Simulation summary

formula & system & functional & remark & segregation energy from substitutional solution in bulk ruthenium (negative when the solute is bound) [eV] \\
\hline
Ti-doped Σ7 (21-30)[0001] symmetric tilt grain boundary of hcp Ru & Ru-site substitution, d = 1.1 Å from the GB plane, GB area per solute 0.61 nm² & DFT (r2SCAN) & this method missed its lab check & -0.41 \\